- YPd3Ag2 in Cmmm: r²SCAN resistivity times mean free path along worst axis 22.4 ×10⁻¹⁶ Ω m²
- hexagonal LaPd2Sn intermetallic in #194: r²SCAN absorption of a small sphere in water (400 to 700 nm) 20 μm²/μm³, absorption of a small sphere in water (700 to 1350 nm) 10 μm²/μm³
- tetragonal SbSeSn2 in #99, 121Sb Mössbauer spectrum: r2SCAN+rVV10 isomer shift against InSb (Sb) -1.19 mm/s, quadrupole coupling (Sb) 3.40 mm/s, field gradient Vzz (Sb) -7.76 ×10²¹ V/m², field gradient's asymmetry (Sb) 0.00
- Y6PtAu5 in Immm: r²SCAN reflectance (450 nm) 30 %, reflectance (550 nm) 36 %, reflectance (633 nm) 49 %, reflectance (650 nm) 55 %
- Cu5ZnSi in Cmcm: r²SCAN permittivity at 633 nm (ε1) -9.6, permittivity at 633 nm (ε2) 23
- rhombohedral AsGa3O7 in #160: r²SCAN mean Bader charge (Ga) 2.03 e, mean Bader charge (As) 2.92 e, mean Bader charge (O) -1.29 e
- orthorhombic KSr2NpO5 (potassium strontium neptunium oxide) in #71: r2SCAN+U volume 17.8 Å³ per atom
- tetragonal CeGeOZn in #129: r²SCAN nearest neighbours (Ce–O) 2.34 Å, nearest neighbours (Zn–Ge) 2.55 Å
- orthorhombic Fe2MgO9P2 in #62: r2SCAN+U mean Bader basin volume (Mg) 5.6 Å³, mean Bader basin volume (Fe) 7.7 Å³, mean Bader basin volume (P) 2.7 Å³, mean Bader basin volume (O) 14.7 Å³
- tetragonal Ba2AgZn3Sn4 intermetallic in #115: r²SCAN field gradient Vzz (Ba) 2.80 ×10²¹ V/m², field gradient's asymmetry (Ba) 0.89, quadrupole coupling size (Ba) 16.0 MHz, highest NQR line (Ba) 8.99 MHz, field gradient Vzz (Ag) -2.88 ×10²¹ V/m², field gradient's asymmetry (Ag) 0.00
- rhombohedral Mn2RhN (manganese rhodium nitride) in #166: r²SCAN permittivity at 633 nm (ε1) -4.8, permittivity at 633 nm (ε2) 18
- rhombohedral V3Fe4 intermetallic in #148: r²SCAN magnetic moment 0.66 μB per atom
- tetragonal Mn2CoAl3 intermetallic in #123: r²SCAN volume 13.0 Å³ per atom
- tetragonal Sc3Pd12In intermetallic in #123: r²SCAN volume 15.8 Å³ per atom
- rhombohedral BrCsF2 in #166: r²SCAN elastic constant (C11) 21.0 GPa, elastic constant (C12) 12.4 GPa, elastic constant (C13) 10.7 GPa, elastic constant (C33) 12.0 GPa, elastic constant (C44) -0.1 GPa, elastic constant (C14) 0.0 GPa
- monoclinic Na2Pa2HfSe6 (sodium protactinium hafnium selenide) in #12: HSE calculated band gap 0.00 eV
- tetragonal Li14MgSi4 (lithium magnesium silicide) in #122: r²SCAN field gradient Vzz (Mg) -0.42 ×10²¹ V/m², field gradient's asymmetry (Mg) 0.00, quadrupole coupling size (Mg) 2.01 MHz, highest NQR line (Mg) 0.602 MHz, field gradient Vzz (Si) 0.56 ×10²¹ V/m², field gradient's asymmetry (Si) 0.62
- cubic Ba2ZnRhO6 (barium zinc rhodium oxide) in #225: r²SCAN quadrupole coupling size (Zn) 0.172 MHz, highest NQR line (Zn) 0.052 MHz, field gradient Vzz (Rh) 0.029 ×10²¹ V/m², field gradient's asymmetry (Rh) 0.00, field gradient Vzz (O) 10.4 ×10²¹ V/m², field gradient's asymmetry (O) 0.00
- Ca2CuO2Cl2 in I4/mmm: r2SCAN+U mean Bader charge (Ca) 1.60 e, mean Bader charge (Cu) 1.11 e, mean Bader charge (O) -1.34 e, mean Bader charge (Cl) -0.82 e
- trigonal LiTiTe2 (lithium titanium telluride) in #164: r²SCAN unscreened plasma energy of free electrons 1.21 eV, least unscreened plasma energy over polarisations 0.65 eV, lowest plasmon 1.14 eV, width of clear window above plasmon 0.00 eV, sunlight absorbed by an opaque piece 65 %, daylight through a 10 nm film 45 %
- orthorhombic PrNi3In6 intermetallic in #59: r²SCAN mean interband ε2 from 800 to 2500 nm 31
- hexagonal YNiZn4 intermetallic in #187: r²SCAN unscreened plasma energy of free electrons 4.74 eV, least unscreened plasma energy over polarisations 4.36 eV, lowest plasmon 12.83 eV, plasmonic quality −ε1/ε2 at 633 nm 0.20, sunlight absorbed by an opaque piece 38 %, daylight through a 10 nm film 31 %
- Hf2Pd8P in Immm: r²SCAN resistivity times mean free path along worst axis 59.0 ×10⁻¹⁶ Ω m²
- rhombohedral AsO3Y in #148: HSE calculated band gap 5.63 eV
- tetragonal CoMnS2 (cobalt manganese sulfide) in #115: GW (G0W0@HSE06) calculated least direct gap 2.47 eV, calculated band gap with spin-orbit coupling 1.55 eV, distance between the two spins' valence tops 0.86 eV, distance between the two spins' conduction bottoms 0.96 eV, quasiparticle weight at valence top 0.75, quasiparticle weight at conduction bottom 0.71
- Sc4NiRu in P4/mmm: r²SCAN states at the Fermi level per eV per atom of its element (Sc 3d) 0.42, states at the Fermi level per eV per atom of its element (Ni 3d) 0.46, states at the Fermi level per eV per atom of its element (Ru 4d) 0.097
- orthorhombic Sc2Pt4InGe (scandium platinum indium germanide) in #38: r²SCAN electrons per atom (filled shells, Sc 3d) 1.8, band centre from the Fermi level (filled shells, Sc 3d) -2.71 eV, electrons per atom (filled shells, Pt 5d) 9.0, band centre from the Fermi level (filled shells, Pt 5d) -3.51 eV, electrons per atom (filled shells, In 5s) 1.2, band centre from the Fermi level (filled shells, In 5s) -6.36 eV
- rhombohedral Ca4Pd2PtAg intermetallic in #166: r²SCAN electrons per atom (filled shells, Pd 4d) 9.7, band centre from the Fermi level (filled shells, Pd 4d) -2.68 eV, electrons per atom (filled shells, Pt 5d) 9.5, band centre from the Fermi level (filled shells, Pt 5d) -2.89 eV, electrons per atom (filled shells, Ag 4d) 9.9, band centre from the Fermi level (filled shells, Ag 4d) -5.13 eV
- rhombohedral Ca2La2Pt3 intermetallic in #166: r²SCAN quadrupole coupling size (La) 20.7 MHz, highest NQR line (La) 4.44 MHz
- orthorhombic AsBa5Bi2O in #36: r2SCAN+rVV10 states at the Fermi level per eV per atom of its element (Ba 5d) 0.10, states at the Fermi level per eV per atom of its element (Bi 6s) 0.004, states at the Fermi level per eV per atom of its element (Bi 6p) 0.68, states at the Fermi level per eV per atom of its element (As 4s) 0.001, states at the Fermi level per eV per atom of its element (As 4p) 0.23, states at the Fermi level per eV per atom of its element (O 2p) 0.006
- cubic Rb2LiRuF6 (rubidium lithium ruthenium fluoride) in #225: r²SCAN volume 14.0 Å³ per atom
- BaCd2 in Imma: r²SCAN permittivity at 633 nm (ε1) -7.1, permittivity at 633 nm (ε2) 18